DFT results

| formula | functional | remark | bond dissociation energy at 0 K [eV] |
|---|---|---|---|
| reaction InCl(NH2)(g) → In(NH2)(g) + Cl(g) | ωB97M-V//ωB97X-D3(BJ) | not checked against measurements | 2.28 |